Simulation summary

Formula	Symmetry	Case	Theory	Calculated energy gap between occupied and unoccupied states [eV]
InAl$_{5}$As$_{3}$Sb$_{3}$	#156	S-on-Sb substitution (site 3 of 3), 1 out of 9	hybrid DFT (HSE06)	0.000